DFT results

- rubidium strontium thallium iodide RbSr2TlI6 (R3, #146): HSE06 hybrid DFT computed energy band gap 4.65 eV